compound; space group; functional; lattice constant a [Å]; lattice constant b [Å]; lattice constant c [Å]; density [g/cm³]; mean distance to the nearest neighbour [Å]; shortest distance between two atoms [Å]
Nb₅Ru₆Pd; No. 71; r²SCAN; 4.324; 6.736; 12.82; 10.47; 2.656; 2.625